## Ta2NbVO10 in Pm, +1% biaxial strain in the (100) plane
DFT-r2SCAN results
remark: doubtful
conduction-band effective mass: 3.00 m_0

## Mg2PCl in R3m
SCAN results
conduction-band effective mass: 0.25 m_0